First-principles data

Ir4BaSi4 (space group I4/m) / r2SCAN / bulk elastic modulus 169 GPa